Computed values

When ThPtAl6 (P4/mmm, tetragonal) (element: Al) is calculated with PBEsol, harmonic, the DFT-PBEsol per-axis ⟨u²⟩^(1/2) of Al at T = 298 K is 0.088 angstrom.